| Compound | Space group | Theory | Volume [Å³/atom] |
|---|---|---|---|
| W2InYO8 | #164 | DFT-PBEsol | 19.1 |
| Pt2BaAs2 | #139 | AM05 | 21.2 |